Simulation summary

Q: What does PBEsol give for BiAsO₄ (Cmmm, no. 65) (cell parameters taken from BiNbO₄)?
A: The ⟨d_NN⟩ is 1.993 angstrom and the average As-site bond length (6 nearest neighbors) is 1.964 angstrom.

Q: What does PBEsol give for AlIn₂Ga₃As₆ (Cm, no. 8) (+2.4% shear deformation between [001] and [010])?
A: The ⟨d_NN⟩ is 2.473 angstrom, the minimum distance from As to its nearest neighbors is 2.419 angstrom and the longest As–neighbour distance in the first coordination sphere is 2.618 angstrom.